Calculated properties

[r2SCAN] KNaZn3O4 (Cm): compression modulus = 88 GPa